Calculated properties

* Pb2AlTaO6 [P4/mmm]: DFT (LDA) V/N 12 Å³/atom
* PdCoFeMn [Amm2], (001)-plane biaxial strain: +1.5%: DFT-PBE V/N 14 Å³/atom